First-principles data

Ga2NiCa (Cmcm) was studied in r²SCAN, where its RMS atomic displacement (Ga, a axis, 298 K) equals 0.084 Å, its root-mean-square displacement of gallium atoms along b at 298 K equals 0.116 Å and its u_rms of Ga along c at 298 K equals 0.081 Å.
Within r²SCAN, PrSbO4 (P21/c) is found to have an RMS atomic displacement (Pr, a axis, 298 K) of 0.085 Å, a root-mean-square displacement of praseodymium atoms along b at 298 K of 0.067 Å, a u_rms of Pr along c at 298 K of 0.060 Å, an RMS atomic displacement (Sb, a axis, 298 K) of 0.059 Å, a root-mean-square displacement of antimony atoms along b at 298 K of 0.057 Å and a u_rms of Sb along c at 298 K of 0.053 Å.
Within r²SCAN, TiNb(PO4)3 (niobium titanium phosphate) (R3c) is found to have a u_rms of O along c at 298 K of 0.123 Å and a root-mean-square displacement of oxygen perpendicular to the c axis at 298 K of 0.121 Å.
Within r²SCAN+U, MnMg2SbO6 (P1) is found to have an RMS atomic displacement (Mg, a axis, 298 K) of 0.069 Å, a root-mean-square displacement of magnesium atoms along b at 298 K of 0.068 Å, a u_rms of Mg along c at 298 K of 0.071 Å, an RMS atomic displacement (Mn, a axis, 298 K) of 0.056 Å, a root-mean-square displacement of manganese atoms along b at 298 K of 0.058 Å and a u_rms of Mn along c at 298 K of 0.056 Å.
KNO3 phase IV (Pnma) was studied in r²SCAN, where its RMS atomic displacement (K, a axis, 298 K) equals 0.157 Å, its root-mean-square displacement of potassium atoms along b at 298 K equals 0.136 Å, its u_rms of K along c at 298 K equals 0.144 Å, its RMS atomic displacement (N, a axis, 298 K) equals 0.133 Å, its root-mean-square displacement of nitrogen atoms along b at 298 K equals 0.135 Å and its u_rms of N along c at 298 K equals 0.132 Å.
Sn3O4 (tritin tetroxide) (Pbam) was studied in r²SCAN, where its RMS atomic displacement (Sn, a axis, 298 K) equals 0.107 Å, its root-mean-square displacement of tin atoms along b at 298 K equals 0.090 Å, its u_rms of Sn along c at 298 K equals 0.083 Å, its RMS atomic displacement (O, a axis, 298 K) equals 0.110 Å, its root-mean-square displacement of oxygen atoms along b at 298 K equals 0.105 Å and its u_rms of O along c at 298 K equals 0.086 Å.
Ga2Mn3Tb3Si (P-62m) was studied in r²SCAN, where its u_rms of Tb along c at 298 K equals 0.079 Å, its root-mean-square displacement of terbium perpendicular to the c axis at 298 K equals 0.085 Å, its u_rms of Mn along c at 298 K equals 0.090 Å, its root-mean-square displacement of manganese perpendicular to the c axis at 298 K equals 0.088 Å, its u_rms of Ga along c at 298 K equals 0.079 Å and its root-mean-square displacement of gallium perpendicular to the c axis at 298 K equals 0.086 Å.
Within r²SCAN, wurtzite-stannite ZnAg2SiS4 is found to have an RMS atomic displacement (Ag, a axis, 298 K) of 0.200 Å, a root-mean-square displacement of silver atoms along b at 298 K of 0.146 Å, a u_rms of Ag along c at 298 K of 0.145 Å, an RMS atomic displacement (Zn, a axis, 298 K) of 0.118 Å, a root-mean-square displacement of zinc atoms along b at 298 K of 0.122 Å and a u_rms of Zn along c at 298 K of 0.123 Å.
Within r²SCAN+rVV10, SrCa5Te6 (C2/m) is found to have an RMS atomic displacement (Te, a axis, 298 K) of 0.102 Å, a root-mean-square displacement of tellurium atoms along b at 298 K of 0.101 Å and a u_rms of Te along c at 298 K of 0.102 Å.
PdRuZr2Sb2 (I-42d) was studied in r²SCAN, where its u_rms of Sb along c at 298 K equals 0.066 Å and its root-mean-square displacement of antimony perpendicular to the c axis at 298 K equals 0.066 Å.
Within r²SCAN+rVV10, NdKSiS4 (P21) is found to have an RMS atomic displacement (K, a axis, 298 K) of 0.172 Å, a root-mean-square displacement of potassium atoms along b at 298 K of 0.171 Å, a u_rms of K along c at 298 K of 0.126 Å, an RMS atomic displacement (Nd, a axis, 298 K) of 0.098 Å, a root-mean-square displacement of neodymium atoms along b at 298 K of 0.112 Å and a u_rms of Nd along c at 298 K of 0.107 Å.
β-GaSe (P63/mmc) was studied in r²SCAN+rVV10, where its u_rms of Ga along c at 298 K equals 0.116 Å, its root-mean-square displacement of gallium perpendicular to the c axis at 298 K equals 0.102 Å, its u_rms of Se along c at 298 K equals 0.116 Å and its root-mean-square displacement of selenium perpendicular to the c axis at 298 K equals 0.096 Å.